Calculated properties

| Compound | System | Theory | Remark | Stable charge with the Fermi level at the VBM of 4H-SiC [e] | Stable charge with the Fermi level at the CBM of 4H-SiC [e] |
|---|---|---|---|---|---|
| Si_C near the interface of SiO2 on polar 4H-SiC faces, structure model 3 | site bound to 4 Si in 4H-SiC, 6.4 Å from interface 1, where its (0001) silicon face meets SiO2 | TASK | one site in one model; shallow levels aren't counted | 1 | 0.00 |